Computed values

When F_i in alpha-quartz silicon dioxide (#154) (net spin 1 μB at charge 0 and 0 μB at charge -1) is calculated with DFT (r2SCAN) (remark: from an extrapolated curve; such values missed their lab check), the reorganization energy in charge state 0, from the optimized geometry of charge state -1 is 0.89 eV and the mean number of phonons emitted (Huang–Rhys factor) on relaxing in charge state 0 from the charge -1 geometry is 26.
When O_i in ordered Hf0.5Zr0.5O2 (#7) (net spin 0 μB at charge 0 and 1 μB at charge -1) is calculated with HISS (remark: a lower electronic state was found; one charge is never the lowest (negative U); from an extrapolated curve; such values missed their lab check), the reorganization energy in charge state -1, from the optimized geometry of charge state 0 is 4.44 eV and the mean number of phonons emitted (Huang–Rhys factor) on relaxing in charge state -1 from the charge 0 geometry is 99.
When Zn on Si's site next to interstitial C in diamond cubic Si (Fd-3m) (net spin 0 μB at charge 0 and 1 μB at charge -1, in a metastable form at charge -1) is calculated with DD-r2SCAN (remark: it has rearranged away from the named sites; the same atoms are lower as another defect; such values missed their lab check), the reorganization energy in charge state 0, from the optimized geometry of charge state -1 is 0.10 eV, the mean number of phonons emitted (Huang–Rhys factor) on relaxing in charge state 0 from the charge -1 geometry is 9.1, the effective mode energy in charge state 0, one-dimensional 0/-1 configuration coordinate is 11 meV, the reorganization energy in charge state -1, from the optimized geometry of charge state 0 is 0.10 eV, the mean number of phonons emitted (Huang–Rhys factor) on relaxing in charge state -1 from the charge 0 geometry is 8.9 and the effective mode energy in charge state -1, one-dimensional 0/-1 configuration coordinate is 12 meV.